| Crystal | Symmetry | Case | Functional | Remark | Surface energy [J/m2] |
|---|---|---|---|---|---|
| TaW2Mo2 | I4/mmm | (110) surface | r2SCAN | - | 3.24 |
| MoN₂Na(112̄8) surface | P6₃/mmc, No. 194 | - | r2SCAN | - | 0.79 |
| O₄TiTl₄(211) surface | P4₂/n, No. 86 | - | r²SCAN+rVV10 | - | 0.36 |
| Al₁₃Ge₂Zr₅(512) surface | Immm, No. 71 | - | r2SCAN | - | 1.51 |
| Ac₃BiO(100) surface | Pm3̄m, No. 221 | - | r²SCAN+rVV10 | perhaps lowered by a distortion | 0.62 |
| Cu₂ZnZr(100) surface | Fm3̄m, No. 225 | - | r2SCAN | - | 2.03 |
| Ba₂IrO₆Ta(311) surface | Fm3̄m, No. 225 | - | PBEsol | - | 1.48 |
| Hf9GaGe4 | I4/mcm | (001) surface | r2SCAN | - | 1.95 |
| N₄Ti₅(2̄21) surface | P1̄, No. 2 | - | r2SCAN | - | 1.72 |
| Mn₃Ni₃O₁₆V₄(131̄) surface | C2, No. 5 | - | r²SCAN+U | - | 0.94 |
| Cs₃PtRbTe(012) surface | Pmn2₁, No. 31 | - | r²SCAN+rVV10 | - | 0.31 |
| SnO(SO4) | Pnna | (211) surface | r2SCAN | - | 0.75 |
| Si₂TiZr₂(310) surface | P4/mbm, No. 127 | - | r2SCAN | - | 2.11 |
| Cu2HfI6 | P1 | (010) surface | r²SCAN+D4 | - | 0.19 |
| CrF₆Na(101) surface | P4₂/mcm, No. 132 | - | r²SCAN+U+rVV10 | - | 0.28 |
| InS₃Sb₂Se₃(101) surface | Cm, No. 8 | - | r²SCAN+rVV10 | - | 0.23 |
| Al₃FeO₆(112̄0) surface | R3, No. 146 | - | r2SCAN | - | 1.96 |
| Ir₇Re(211) surface | Fm3̄m, No. 225 | - | r2SCAN | - | 3.07 |
| Ba3Sr3ScInIr2O12 | R32 | (01-12) surface | r2SCAN | may be polar | 1.30 |
| C₆NdSi(0001) surface | P6/mmm, No. 191 | - | r²SCAN+D4 | - | 0.19 |
| Be₃Se₄Zn(100) surface | P4̄3m, No. 215 | - | r2SCAN | - | 0.78 |
| CNb₃Si₃W₂(112̄0) surface | P6₃/mcm, No. 193 | - | r²SCAN+rVV10 | - | 2.60 |
| Ge₆Lu₄Rh₇(110) surface | Im3̄m, No. 229 | - | r2SCAN | - | 1.83 |
| Ca₂O₅Sc₂(0001) surface | P3̄m1, No. 164 | - | r²SCAN+rVV10 | - | 0.26 |